gas-phase reaction ScCl2(OtBu) → ScCl2 + OtBu by a collision-limit estimate on PBE0-D3(BJ) (remark: not checked against measurements) -> log10 of the upper-bound first-order rate constant (s⁻¹) in the high-pressure limit at 200 °C -34.7, log10 of the upper-bound first-order rate constant (s⁻¹) in the high-pressure limit at 300 °C -25.4, log10 of the upper-bound first-order rate constant (s⁻¹) in the high-pressure limit at 400 °C -18.9